1. Ba2CaMoO6 (Fm-3m): the Bethe-Salpeter equation (on r²SCAN's bands) BSE binding energy of the lowest singlet exciton 0.982 eV, splitting between the lowest singlet and the lowest bright exciton 560 meV, total oscillator strength density of the lowest-lying bright exciton 1.25 per nm³, exciton singlet–triplet splitting 333.9 meV
2. diopside-type CaMgGe2O6: r²SCAN maximum eigenvalue of the hole effective-mass tensor 7.92 m0, energy separation between the highest and second-highest valence bands at the VBM k-point 0.20 eV, minimum energy separation to the next conduction band for states near the CBM 1.91 eV, minimum energy spacing between the highest and second-highest valence bands near the band edge 0.10 eV, energy of the lowest opposite-spin conduction state above the conduction band minimum 0.00 eV, depth of the highest opposite-spin valence state below the valence band maximum 0.00 eV
3. Ta3CAs2 (P63/mmc): r²SCAN electron-phonon resistivity at 300 K 22.8 μΩ-cm
4. ZrOSe (P4/nmm): r²SCAN+rVV10 calculated density 6.92 g cm⁻³, signed distance to the hull of all other phases (positive above) 20 meV atom⁻¹, cohesive energy 6.51 eV atom⁻¹